[r²SCAN+rVV10] monoclinic Cs₂Mg(SCN)₄·2H₂O (C2/c, no. 15): average Bader charge of S = 0.15 e
[r2SCAN] rhombohedral Dy-Au-Al compound DyAu₃Al₇ (R3̄c, no. 167): average Bader charge of Dy = 1.62 e, average Bader charge of Au = -3.70 e, average Bader charge of Al = 1.36 e
[r2SCAN] Nb5SnB2 (I4/mcm): average Bader charge of Nb = 0.82 e, average Bader charge of Sn = -1.32 e, average Bader charge of B = -1.39 e
[r2SCAN] Li4EuN2 (I41/amd): average Bader charge of Li = 0.84 e, average Bader charge of Eu = 1.29 e, average Bader charge of N = -2.33 e
[r2SCAN] tetragonal Sc-Ag compound Sc₂Ag (I4/mmm, no. 139): average Bader charge of Ag = -1.84 e
[r2SCAN] orthorhombic Mg-Cu-Ag compound Mg₂CuAg₅ (Pbam, no. 55): average Bader charge of Mg = 1.57 e, average Bader charge of Cu = -0.29 e, average Bader charge of Ag = -0.57 e
[r2SCAN] hexagonal WGd₃O₆Cl₃ (P6₃/m, no. 176): average Bader charge of Gd = 2.21 e, average Bader charge of W = 3.08 e, average Bader charge of O = -1.25 e, average Bader charge of Cl = -0.74 e
[r2SCAN] orthorhombic Ba-Pd-Ga compound BaPdGa₃ (Cmcm, no. 63): average Bader charge of Ba = 1.22 e, average Bader charge of Pd = -0.85 e, average Bader charge of Ga = -0.13 e